## AcZn2PN4 (space group No. 121)
r2SCAN results
V/N: 12.5 Å^3/atom